Computed values

compound & case & method & remark & result \\
\hline
the reaction Ru(C6H6)(chd)* → Ru(cyclo[CCHCHCHCHCH])(chd)* + H* on Ru(10-15) precovered with 5.9 NH per nm² & 1.69 nm² cell, chd: 1,3-cyclohexadiene & RPBE//rev-vdW-DF2 & the layer rearranges into a higher form than its reference, and a lower one may exist; the search may have missed a lower arrangement of the layer & TS energy vs. gas-phase reactant 1.46 eV; transition-state energy relative to that on the clean surface, both referenced to the gas phase 2.21 eV \\
the reaction Rh(hfac)(CO)2* → Rh(CF3C(O)CC(CF3)O)(CO)2* + H* on Rh(211) precovered with 5.6 Al per nm² & 1.78 nm² cell, hfac: hexafluoroacetylacetonate & RPBE//rev-vdW-DF2 & the barrier may be too low, as DFT didn't follow the whole path & TS energy vs. gas-phase reactant -0.27 eV \\
reaction Mo(CH2CHCH2)Cp(CO)2* → Mo(CH2CHCH2)Cp(CO)* + CO* on Mo(321) precovered with 10.8 O per nm² & supercell area of 1.67 nm² & RPBE//rev-vdW-DF2 & the barrier may be far too high, as the path may not begin at the reactant's lowest pose; the saddle has no imaginary mode on a rigid slab & TS energy vs. gas-phase reactant 3.55 eV \\